Computed values

Formula & Symmetry & Method & Density of states within about 0.2 eV of the Fermi energy [states/eV per atom] & Average band velocity magnitude at EF [10⁵ m/s] \\
\hline
rock-salt SnSb & Fm-3m & r2SCAN meta-GGA & 0.379 & 14.66 \\